{"compound": "W2SSe3", "space_group": "No. 12", "system": "two-dimensional (2D) nanosheet, 2 layers", "method": "DFT-LDA", "calculated band gap [eV]": 1.20}
{"compound": "SnGeS3Se", "space_group": "No. 1", "system": "arsenic dopant on a sulfur site (AsS) (site 1 of 3), 1 in 18", "method": "DFT-LDA", "M_tot per cell [μ_B]": 1, "maximum local spin moment [μ_B]": 0.738}
{"compound": "IrCoSi2(001)", "space_group": "No. 4", "system": "9.2 Å film", "method": "DFT (PBE)", "E_surf [J/m2]": 1.49}
{"compound": "Bi", "system": "(11-20)-cut slab, about 12 Å thick, with In for the outermost Bi", "method": "HSEsol", "remark": "doubtful: this k-mesh is coarse for a metal", "electron work function [eV]": 3.94}
{"compound": "CaSb2", "space_group": "No. 11", "system": "neutral antimony vacancy (VSb) (8-fold site), 24-atom cell", "method": "PW91", "DOS near E_F (about ±0.4 eV) [states/eV per atom]": 0.287}
{"compound": "rhombohedral Al4C3", "system": "magnesium dopant on an aluminum site (MgAl) (site 1 of 2), 1 in 16", "method": "DFT (PBE)", "remark": "doubtful: it includes the strain energy of another functional's geometry", "substitution energy [eV]": 2.76}
{"compound": "SnSi3O8", "space_group": "Cmmm", "system": "neutral O vacancy (next to 1 O, 2 Si and 1 Sn), 24-atom cell, from the pure elements", "method": "MACE-MPA-0+D3(BJ) (machine-learned potential)", "energy of formation [eV]": 4.31}
{"compound": "SnSiO4", "space_group": "No. 4", "method": "HSE06@PBE", "calculated band gap [eV]": 4.20}